Calculated properties

Formula & System & Method & Remark & Bond dissociation energy D_0 [eV] \\
\hline
Bi(NH$_2$)$_3$(g) dissociating to Bi(NH$_2$)$_2$(g) and NH$_2$(g) & - & B2GP-PLYP-D3(BJ)//ωB97X-D3(BJ) & not checked against measurements & 2.47 \\
gas-phase dissociation Cu(hfac)(vtms) → Cu(hfac) + SiMe3(vinyl) & hfac: hexafluoroacetylacetonato, vtms: vinyltrimethylsilane & B2GP-PLYP-D3(BJ)//ωB97X-D3(BJ) & not checked against measurements & 1.98 \\
gas-phase dissociation TaCl5(PMe3) → TaCl5 + PMe3 & - & r2SCAN-D4//ωB97X-D3(BJ) & not checked against measurements & 1.37 \\
the gas-phase dissociation GaMe3(NMe3) → GaMe2(NMe3) + CH3 & - & ωB97M-V//ωB97X-D3(BJ) & not checked against measurements & 3.38 \\
reaction TiH$_2$F$_2$(g) → TiH$_2$F(g) + F(g) & - & PBE0-D3(BJ)//ωB97X-D3(BJ) & not checked against measurements & 5.97 \\
the gas-phase dissociation Ta(SH)3 → Ta(SH)2 + SH & - & ωB97M-V//ωB97X-D3(BJ) & not checked against measurements; a ground state's spin is unsure; the neutral has a lower form & 3.78 \\
the gas-phase dissociation Nb(OMe) → Nb + OCH3 & - & PBE0-D3(BJ)//ωB97X-D3(BJ) & not checked against measurements & 4.03 \\
Mo(SiH$_3$)F$_5$(g) dissociating to MoF$_5$(g) and SiH$_3$(g) & - & B2GP-PLYP-D3(BJ)//ωB97X-D3(BJ) & not checked against measurements & 1.01 \\
gas-phase dissociation SiH3(NEtMe) → SiH3 + NEtMe & - & ωB97M-V//ωB97X-D3(BJ) & not checked against measurements & 3.80 \\
gas-phase dissociation GeCl3(NHMe) → GeCl3 + NHMe & - & r2SCAN-D4//ωB97X-D3(BJ) & not checked against measurements & 3.01 \\
gas-phase dissociation GeMe3(OPh) → GeMe2(OPh) + CH3 & - & ωB97M-V//ωB97X-D3(BJ) & not checked against measurements & 3.42 \\
reaction CHFBr$_2$(g) → CHBr$_2$(g) + F(g) & - & ωB97M-V//ωB97X-D3(BJ) & not checked against measurements & 4.63 \\
gas-phase dissociation c-C4H2F6 → C4H2F5 (SMILES F[C]1CC(F)(F)C1(F)F) + F & parent molecule: 1,1,2,2,3,3-hexafluorocyclobutane & PBE0-D3(BJ)//ωB97X-D3(BJ) & not checked against measurements & 4.88 \\
gas-phase dissociation Me2C=CH2 → CH3CCH2 + CH3 & parent molecule: isobutene & CCSD(T)//ωB97X-D3(BJ) & not checked against measurements & 4.20 \\
the gas-phase dissociation SiCl3(OAc) → SiCl3 + OAc & - & PBE0-D3(BJ)//ωB97X-D3(BJ) & not checked against measurements & 4.65 \\
reaction CoHF$_2$(g) → CoF$_2$(g) + H(g) & - & CCSD(T)//ωB97X-D3(BJ) & not checked against measurements; spin-contaminated & 1.31 \\
CoCl$_2$(OH$_2$)(g) dissociating to CoCl$_2$(g) and H$_2$O(g) & - & CCSD(T)//ωB97X-D3(BJ) & not checked against measurements & 0.72 \\
HfF$_3$(OH)(g) dissociating to HfF$_3$(g) and OH(g) & - & B2GP-PLYP-D3(BJ)//ωB97X-D3(BJ) & not checked against measurements & 5.80 \\
the gas-phase dissociation SiH2I → SiHI + H & - & ωB97M-V//ωB97X-D3(BJ) & not checked against measurements & 2.39 \\
the gas-phase dissociation InCl2(OEt) → InCl(OEt) + Cl & - & ωB97M-V//ωB97X-D3(BJ) & not checked against measurements & 3.75 \\
gas-phase dissociation Hf(SiH3)(OMe)3 → Hf(OMe)3 + SiH3 & - & ωB97M-V//ωB97X-D3(BJ) & not checked against measurements & 2.97 \\
TaCl(OH)(g) dissociating to TaCl(g) and OH(g) & - & ωB97M-V//ωB97X-D3(BJ) & not checked against measurements; includes a large, rough spin-orbit shift; a ground state's spin is unsure & 5.42 \\
vapor-phase dissociation of [InI$_3$]2 to two InI$_3$ molecules & - & PBE0-D3(BJ)//ωB97X-D3(BJ) & not checked against measurements & 1.06 \\
gas-phase dissociation FeCpH(CO)2 → FeH(CO)2 + Cp & - & B2GP-PLYP-D3(BJ)//ωB97X-D3(BJ) & not checked against measurements; the double hybrid and the other functionals disagree; a ground state's spin is unsure; spin-contaminated & 5.44 \\